Within harmonic transition-state theory on optB88-vdW//rev-vdW-DF2, the elementary step MoO₂Br₂* → MoOBr₂* + O* on O-covered Mo(321) with 10.8 preadsorbed O atoms per nm² (periodic surface cell of 1.11 square nanometres) (remark: the same calculation in rev-vdW-DF2 missed its lab check on clean surfaces' barriers; the barrier may be too high, as the path starts above the reactants' lowest state; the saddle has no imaginary mode on a rigid slab; the surface itself rearranges; the layer rearranges into a higher form than its reference, and a lower one may exist; may be too fast, as any rise to the separated fragments isn't counted) is found to have a log10 of the reaction probability per collision from the gas (300 °C, if the layer doesn't block it) of 0.0.
Within harmonic transition-state theory on r²SCAN+rVV10//rev-vdW-DF2, the reaction Rh(C2H4)2(acac)* → Rh(CH3C(O)CHC(CH2)O)(C2H4)2* + H* on Rh(111) precovered with 1.3 acac per nm² (1.57 nm² cell, acac: acetylacetonate) (remark: the same calculation in rev-vdW-DF2 missed its lab check on clean surfaces' barriers; any barrier to entering the layer is left out; the slab's lower magnetic state isn't used; may be too fast, as any rise to the separated fragments isn't counted) is found to have a log10 of the reaction probability per collision from the gas (300 °C, if the layer doesn't block it) of 0.0.
the reaction Ir(C2H4)2(Cp)* → Ir(C2H4)2* + (Cp)* on Ir(111) precovered with 7.4 O per nm² (periodic surface cell of 1.61 square nanometres) was studied in harmonic transition-state theory on rev-vdW-DF2 (remark: this method missed its lab check on clean surfaces' barriers; the barrier may be far too high, as the path may not begin at the reactant's lowest pose; any barrier to entering the layer is left out; DFT didn't follow the whole path; may be too fast, as any rise to the separated fragments isn't counted), where its log10 of the reaction probability per collision from the gas (300 °C, if the layer doesn't block it) equals -7.7.
the reaction HCOOH* → COOH* + H* on Ru(0001) precovered with 2.9 tmm per nm² (1.02 nm² cell, tmm: trimethylenemethane) was studied in harmonic transition-state theory on RPBE//rev-vdW-DF2 (remark: the barrier may be far too high, as the top wasn't joined to the reactant; any barrier to entering the layer is left out; no saddle, as the path falls straight to the products), where its log10 of the reaction probability per collision from the gas (300 °C, if the layer doesn't block it) equals -16.8.
the reaction SiH3N(CH3)2* → SiH2N(CH3)2* + H* on Si-terminated tetragonal MoSi2(112) precovered with 3.6 (Cp) per nm² (periodic surface cell of 1.65 square nanometres) was studied in harmonic transition-state theory on RPBE//rev-vdW-DF2 (remark: the layer rearranges into a higher form than its reference, and a lower one may exist; the search may have missed a lower arrangement of the layer; may be too fast, as any rise to the separated fragments isn't counted), where its log10 of the reaction probability per collision from the gas (300 °C, if the layer doesn't block it) equals -27.2.